First-principles data

[r²SCAN] ScZr2Sn (space group P4/mmm): interband imaginary permittivity ε″ at 0.5 eV = 80, interband imaginary permittivity ε″ at 0.75 eV = 63, interband imaginary permittivity ε″ at 1 eV = 49, interband imaginary permittivity ε″ at 1.25 eV = 32, interband imaginary permittivity ε″ at 1.5 eV = 20, interband imaginary permittivity ε″ at 2 eV = 13
[r²SCAN] ScMgCu4In2 (space group P4/mmm): interband imaginary permittivity ε″ at 3 eV = 14, interband imaginary permittivity ε″ at 5 eV = 7.1